Relaxed structures from a DFT study of interstitial O near the interface of amorphous Al2O3 on amorphous In3GaZn2O8

They can include metastable forms and reference structures, such as a clean host or a free molecule. Learned potentials proposed many of the starting structures, and made any amorphous part.

A periodic cell (Al104Ga20In60O317Zn40, charge +1, net moment 1 μB), relaxed in HSE06:
541
Lattice="11 11 0 -11 11 0 0 0 26.1985" pbc="T T T"
O -3.454 9.412 0.231
O 7.534 9.484 0.234
O 0.329 10.021 0.186
O 0.324 21.115 0.221
In -2.741 14.513 0.303
In -2.756 3.499 0.413
In 2.574 3.733 0.639
O -5.496 7.131 0.625
O 5.551 7.176 0.605
Zn 3.606 11.278 0.739
In 2.595 14.661 0.692
Zn -4.015 11.189 0.798
Zn 6.87 11.232 0.764
Zn -7.405 11.298 0.763
O -1.743 5.141 1.013
Ga -5.257 16.286 1.018
In 3.492 7.459 1.129
In -1.595 9.055 1.059
O -5.012 14.156 1.087
O -1.829 16.158 1.087
Ga 5.717 16.244 1.077
In 3.441 18.418 1.104
O 1.309 18.78 1.146
In -1.631 20.205 1.097
O 1.332 7.696 1.152
O 5.999 14.18 1.153
In -0.097 17.241 1.237
O 3.869 5.209 1.398
In 0.113 5.997 1.414
O 3.836 16.181 1.431
Zn 0.026 13.219 1.538
Zn 0.074 2.383 1.639
O -1.795 2.24 1.72
O 3.278 9.626 1.743
O -1.843 13.259 1.659
O -7.73 9.644 1.76
O 3.374 12.933 1.849
O -7.71 12.993 1.899
Zn -9.669 9.743 1.983
Zn 1.332 9.715 1.958
O 1.067 3.954 2.272
O -1.52 7.449 2.381
O -5.117 11.093 2.388
O 5.872 11.096 2.43
O -1.587 18.536 2.373
O -2.151 10.484 2.528
O 1.301 14.394 2.458
O 8.867 10.527 2.634
O 0.854 11.668 2.59
O -10.123 11.76 2.634
O -4.452 5.66 2.746
Zn -2.523 5.701 2.712
In -5.63 13.083 2.712
In 5.339 13.086 2.773
O -4.516 16.633 2.75
Zn -2.587 16.72 2.765
O -7.163 7.193 3.173
O 3.995 7.239 3.199
Zn 4.11 5.103 3.395
Ga 2.272 12.685 3.398
Zn -2.123 2.683 3.549
Ga -0.703 11.012 3.533
Ga -8.616 12.529 3.498
Zn -2.145 13.683 3.482
Zn 4.026 16.13 3.456
O 0.502 17.377 3.515
O 0.6 6.481 3.616
In -6.817 9.366 3.62
O 0.211 9.369 3.64
In 4.241 9.538 3.59
Ga 10.339 11.06 3.583
O 0.233 20.387 3.664
O -3.847 12.934 3.939
O -1.552 4.473 4.031
O 7.154 12.957 3.959
O -1.577 15.459 4.046
Ga -0.797 7.69 4.1
In -3.785 10.638 4.079
O -6.31 14.416 4.113
O 4.732 14.505 4.129
Ga -0.819 18.668 4.075
O -4.927 8.893 4.211
O 6.094 8.979 4.246
In 7.25 10.719 4.165
In 0.617 15.319 4.209
In 0.655 4.424 4.306
Zn 2.362 7.084 4.299
O -7.441 11.318 4.295
O 3.516 11.446 4.252
Zn 2.224 18.032 4.308
In 6.264 6.933 4.513
In -4.596 6.855 4.571
O -0.991 12.458 4.593
O -0.96 1.474 4.662
O 2.69 5.242 4.838
O 1.769 2.564 4.897
O 2.527 16.199 4.881
O -2.532 18.089 4.935
O -2.481 7.116 4.967
O 1.747 13.533 4.987
O -8.126 8.639 5.234
O 2.907 8.732 5.211
Zn 1.129 9.442 5.394
Zn 1.124 20.423 5.441
O -2.193 10.122 5.478
O 8.836 10.163 5.593
In -4.762 13.898 5.558
In 6.267 13.918 5.595
O -4.299 16.008 5.625
O -4.155 5.001 5.696
O -0.204 8.056 5.902
O -0.174 18.95 5.858
Zn -6.641 11.515 6.042
O -4.571 11.51 6.01
O 6.342 11.521 6.008
Zn 4.308 11.589 6.019
In -2.231 16.036 5.99
In -2.042 4.942 6.062
In 3.043 3.885 6.276
O 0.128 4.84 6.291
O -5.883 6.909 6.256
O 5.104 6.974 6.271
In -2.076 12.038 6.334
O -0.131 15.333 6.274
In 2.922 14.905 6.404
Zn 1.105 1.602 6.521
In 9.121 12.049 6.514
Zn 1.164 12.471 6.508
O -6.511 13.399 6.607
O 4.48 13.474 6.612
O -2.951 13.987 6.7
O -2.922 2.948 6.756
In -2.161 8.369 6.777
In -2.151 19.395 6.784
O 0.982 10.616 6.874
O -9.908 10.663 6.865
Zn 0.353 6.558 7.078
In -7.115 8.259 7.119
In 3.854 8.315 7.11
Zn -5.203 5.447 7.312
O 0.76 15.809 7.3
Zn -5.228 16.495 7.3
Zn 0.317 17.707 7.322
O -0.501 13.135 7.37
O -0.443 2.074 7.507
O -1.682 6.392 7.629
O -6.668 10.286 7.577
O 4.285 10.34 7.59
O -1.689 17.372 7.567
O 2.1 2.785 7.787
O 1.748 7.77 7.869
O 7.156 8.723 7.919
O 2.117 13.544 7.853
O 1.818 18.864 7.901
O -3.815 8.748 7.956
In -4.555 10.756 8.02
In 6.431 10.752 7.994
O 4.12 4.704 8.094
O 4.088 15.702 8.121
Ga 0.885 9.455 8.259
O -2.605 11.597 8.322
Ga 0.934 20.541 8.277
O 8.363 11.529 8.428
In -7 13.516 8.707
In 4.045 13.49 8.72
O -0.804 20.048 8.725
O -0.859 9.167 8.845
In -3.228 13.788 8.812
O -4.223 4.828 8.915
O -5.037 12.716 8.927
O 5.979 12.703 8.939
In 7.768 13.788 8.856
O -4.202 15.831 8.871
In 0.343 3.005 9.136
In 0.424 14.187 9.064
Zn -2.402 5.599 9.25
O -6.611 8.039 9.219
O 4.358 8.03 9.192
Zn -2.395 16.591 9.224
O -1.595 3.849 9.738
O -1.565 14.848 9.661
Zn 2.248 7.523 9.815
In 6.54 8.12 9.814
O 1.844 9.661 9.823
Zn 2.258 18.556 9.847
In -4.446 8.138 9.858
O -9.184 9.668 9.892
In -7.026 10.085 9.87
In 3.983 10.072 9.877
In 4.767 5.217 10.047
O -7.701 12.027 9.963
O -0.039 12.283 9.967
In -1.677 11.091 10.117
O 3.407 12.043 10.075
In 4.772 16.223 10.062
O 6.102 10.14 10.15
O -4.906 10.174 10.159
O -0.119 1.287 10.333
In 9.22 11.128 10.256
Ga -0.879 19.06 10.327
O 1.768 3.796 10.411
O -2.523 7.201 10.417
Ga -0.885 8.075 10.384
O 1.857 14.827 10.39
O -2.521 18.189 10.371
Zn 1.576 11.508 10.566
O 0.494 17.906 10.59
O 0.497 6.941 10.652
Zn -9.448 11.475 10.691
O -6.418 14.265 10.708
O 4.62 14.277 10.73
O -2.991 12.671 10.831
Zn -5.032 12.633 10.916
Zn 5.924 12.654 10.949
O 7.944 12.709 10.922
O 3.176 6.34 11.049
O -5.017 6.518 11.134
O 5.971 6.524 11.107
O 3.186 17.362 11.065
O -1.168 9.56 11.534
O -1.19 20.516 11.503
Ga 2.985 13.834 11.581
Ga -8.044 13.875 11.59
In 1.41 16.358 11.848
In -1.82 3.007 11.919
In 1.369 5.367 11.868
In -1.844 14.007 11.876
O -7.264 9.541 12.027
O 3.722 9.531 12.027
Zn -3.185 17.448 12.139
Zn -3.169 6.445 12.176
O 2.023 12.391 12.247
In -6.517 7.488 12.31
In 4.46 7.48 12.302
O -8.886 12.396 12.317
O -0.176 14.998 12.374
O -0.177 4.009 12.466
O -3.109 15.568 12.573
O -3.056 4.588 12.66
O -4.774 8.546 12.733
O 6.202 8.529 12.748
O -5.618 12.226 12.682
O 5.332 12.216 12.716
Zn -5.477 10.337 12.82
Zn 5.502 10.325 12.836
O 2.891 4.201 12.853
O 2.898 15.155 12.856
O -0.972 1.419 13.309
Ga -1.091 9.014 13.319
O -0.996 12.422 13.268
Ga -1.097 19.979 13.298
O -2.309 7.622 13.514
O -2.324 18.6 13.49
Ga 0.848 1.472 13.611
Ga 0.819 12.464 13.585
In -8.544 9.444 13.657
In 2.454 9.459 13.668
O 0.609 19.399 13.725
O 0.607 8.422 13.763
O 0.842 5.71 14.011
O 3.393 7.539 14.022
O 0.844 16.698 13.959
O 3.393 18.519 14.011
Al -0.075 15.24 14.101
Al -0.048 4.237 14.193
Ga 5.903 13.041 14.225
Ga -5.099 13.059 14.206
O -5.332 14.897 14.247
Al -3.5 4.224 14.323
O 5.672 14.886 14.277
Al -3.491 15.245 14.27
Zn 3.843 4.499 14.399
O -3.292 13.441 14.433
Zn 3.839 15.481 14.401
O -9.644 10.969 14.55
O 7.712 13.424 14.456
In -3.882 8.519 14.613
In 7.113 8.507 14.612
O 1.368 11.002 14.562
O -4.647 10.466 14.69
O 6.349 10.46 14.697
O 0.908 13.917 14.712
O 0.949 2.904 14.754
O 9.417 9.946 14.818
O -1.578 9.973 14.844
O -1.594 15.537 14.94
Al 0.727 18.097 14.933
Al 0.727 7.12 14.966
O -1.545 4.483 15.115
In -1.873 12.108 15.2
In 9.151 12.093 15.217
O -3.743 16.725 15.349
O -3.719 5.705 15.388
O -7.956 9.372 15.721
O 3.047 9.4 15.734
O -0.815 18.263 15.843
O 4.044 5.787 15.928
O -0.812 7.281 15.881
Al -7.38 7.626 15.859
Al 3.624 7.648 15.87
O -5.745 12.588 15.926
O 5.249 12.58 15.945
O 4.04 16.775 15.932
Al -2.039 16.965 15.923
Al -2.033 5.986 15.99
O -5.389 7.685 15.954
O 5.61 7.694 15.971
O 1.909 6.892 16.221
O 1.896 17.861 16.199
O 3.017 3.544 16.292
Al -1.244 8.992 16.323
Al -9.184 10.532 16.256
Al 1.815 10.558 16.275
Al -4.855 11.077 16.304
Al 6.149 11.072 16.312
O 2.999 14.537 16.274
Al -1.245 19.971 16.297
Al -5.242 5.866 16.415
Al 5.763 5.872 16.412
Al 1.234 2.656 16.522
Al 1.192 13.665 16.466
O -2.934 8.499 16.629
O 8.068 8.497 16.625
O -0.606 2.076 16.688
Al 2.374 5.21 16.708
O -0.641 13.099 16.663
Al 2.362 16.193 16.719
O -3.178 11.433 16.794
O 7.832 11.423 16.788
O 0.282 9.75 16.942
O -8.938 12.146 16.867
O 2.014 12.18 16.901
O 0.279 20.729 16.924
O 0.652 4.34 17.032
Al -6.451 13.886 16.955
Al 4.535 13.885 16.958
O 0.637 15.31 17.069
O -5.257 15.197 17.231
O 5.729 15.194 17.237
Al -1.221 3.613 17.36
O -5.513 9.857 17.398
O 5.489 9.863 17.412
Al -4.474 8.286 17.497
Al 6.53 8.294 17.502
Al -1.229 14.58 17.455
O -2.116 16.154 17.492
O -2.108 5.197 17.574
O 8.045 13.915 17.809
O -7.17 7.758 17.865
O 3.829 7.778 17.87
O -2.966 13.9 17.875
O -4.389 6.425 17.972
O -4.371 17.423 17.979
Al -3.738 4.476 18.12
Al -3.729 15.484 18.123
O -8.419 10.266 18.209
O 2.576 10.3 18.222
Al -6.927 9.412 18.338
Al 4.066 9.431 18.346
Al 7.914 12.262 18.336
Al -3.091 12.241 18.358
O -6.796 13.039 18.441
O 2.535 5.328 18.459
O 4.191 13.065 18.456
O 2.525 16.314 18.469
Al 0.823 9.651 18.682
Al -8.463 12.141 18.695
Al 2.534 12.175 18.723
Al 0.821 20.632 18.66
O 1.43 2.595 18.773
O 1.41 13.59 18.881
Al 2.689 6.989 18.957
Al 2.689 17.976 18.958
Al 1.087 4.395 19.073
Al 1.089 15.385 19.117
O 1.306 19.011 19.148
O -0.793 3.523 19.162
O 1.317 8.036 19.178
O -4.539 11.618 19.174
O 6.463 11.65 19.154
O -0.822 14.51 19.239
O -4.203 8.56 19.251
O 6.811 8.57 19.253
O -0.866 9.112 19.262
O 9.327 11.914 19.347
O -0.856 20.115 19.276
O 0.032 5.788 19.446
O -1.686 11.906 19.387
Al -0.117 1.879 19.507
O -10.216 11.231 19.535
O 0.013 16.764 19.485
O 0.754 11.218 19.603
Al -0.123 12.869 19.596
Al -3.805 6.828 19.698
Al -3.792 17.846 19.705
O -3.517 4.775 19.871
Al -1.578 5.071 19.932
Al -0.351 7.466 19.913
Al -5.941 12.565 19.947
O -3.504 15.781 19.885
Al -0.345 18.463 19.923
O -2.093 6.84 20.039
Al 5.068 12.587 19.964
Al -1.578 16.064 20.035
O -6.49 9.395 20.134
O 4.511 9.4 20.137
O -2.086 17.836 20.075
Al 9.465 10.388 20.247
Al -4.639 10.017 20.287
Al 6.359 10.037 20.281
Al -1.528 10.367 20.263
O -7.651 11.902 20.387
O 3.344 11.922 20.395
O 3.421 6.81 20.549
O 3.405 17.806 20.555
O 1.824 4.332 20.893
O -5.095 6.419 20.872
O 5.923 6.436 20.884
O -5.11 13.884 20.936
O 1.799 15.35 20.94
O 7.956 10.255 21.05
O 5.901 13.873 20.966
O -3.042 10.207 21.069
O 0.441 1.931 21.243
Al -6.207 7.791 21.286
Al 4.809 7.811 21.3
O 0.405 12.917 21.334
Al -4.888 15.688 21.319
Al 6.118 15.667 21.323
Al -10.059 11.221 21.431
O -5.435 11.408 21.395
O 5.555 11.412 21.373
O -8.941 9.856 21.546
Al -7.228 10.503 21.471
Al 3.777 10.532 21.467
Al 0.923 11.195 21.503
O -1.175 4.658 21.612
Al 2.928 5.517 21.631
O 0.136 7.449 21.628
O 2.072 9.846 21.56
O 0.166 18.457 21.623
O -0.613 10.385 21.749
O 10.398 10.448 21.718
O -1.197 15.642 21.721
Al 2.922 16.528 21.663
O -4.876 8.811 21.952
O 6.148 8.841 21.957
Al 1.356 3.116 22.079
Al 1.348 14.122 22.124
O 4.346 4.596 22.207
O 4.333 15.59 22.211
Al 6.494 12.719 22.302
Al -4.558 12.754 22.251
Al 1.7 8.157 22.386
Al 1.679 19.189 22.399
Al 0.092 5.762 22.505
O -7.398 8.299 22.584
O 3.604 8.263 22.595
Al -3.459 9.509 22.628
Al 7.536 9.627 22.639
Al 0.123 16.795 22.58
O -2.874 13.201 22.729
O 8.153 13.327 22.689
O -3.838 4.874 22.83
O 1.864 6.303 22.793
O -3.835 15.82 22.83
O 1.896 17.351 22.835
Al -2.185 4.135 22.978
O -8.249 13.428 22.993
O 2.741 13.41 23.008
Al -2.247 14.962 22.971
O 0.615 4.048 23.329
O -7.038 10.92 23.277
O 3.963 10.929 23.277
O -2.056 8.805 23.436
Al -0.591 9.892 23.415
O 0.996 11.406 23.436
O -10.01 11.457 23.414
O 0.682 15.091 23.394
Al -0.564 21.068 23.416
O 8.959 8.98 23.473
O 7.002 11.118 23.546
Al -6.877 14.416 23.512
Al 4.112 14.406 23.514
O -3.972 10.972 23.618
O -5.438 13.381 23.674
O 5.564 13.41 23.683
O -1.219 5.846 23.757
O -1.046 17.051 23.846
O 0.74 8.777 23.863
Al -8.369 11.868 23.86
Al 2.631 11.857 23.879
O 0.71 19.862 23.872
O -6.05 6.411 24.088
O 5.015 6.445 24.075
Al -4.507 5.731 24.243
Al -6.919 7.87 24.209
Al 4.123 7.894 24.22
Al -2.648 12.187 24.209
Al -4.437 16.776 24.228
Al -5.633 10.736 24.34
Al 5.393 10.807 24.317
Al 8.536 12.555 24.258
Al -1.806 7.319 24.433
Al -1.757 18.476 24.416
O -1.223 11.203 24.532
O -1.67 3.356 24.607
O 9.82 11.367 24.564
O -1.679 14.517 24.612
O -5.674 9.049 24.822
O 5.356 9.107 24.803
O -3.451 18.15 24.815
O -3.499 7.072 24.861
Al 0.058 3.844 24.967
Al 0.047 14.835 24.993
Al 0.517 0.627 25.349
Al 0.498 11.537 25.296
O -7.009 14.361 25.291
O 3.974 14.378 25.298
O 2.804 8.016 25.363
O 2.766 19.034 25.352
O -8.666 11.586 25.531
O 2.318 11.577 25.545
O -4.454 4.58 25.581
Al 1.006 8.371 25.627
O -3.559 12.73 25.622
O 7.44 12.795 25.644
Al -5.355 13.514 25.579
Al 5.671 13.602 25.582
O -4.402 15.655 25.589
Al 0.999 19.491 25.628
O -0.761 7.731 25.78
Al -4.512 8.167 25.834
Al 6.519 8.217 25.803
O -5.841 11.714 25.804
O 5.174 11.758 25.803
O 0.375 13.248 25.792
O 0.468 2.334 25.87
O -0.779 18.835 25.855
O 1.017 4.934 25.97
O 0.927 15.827 26.182
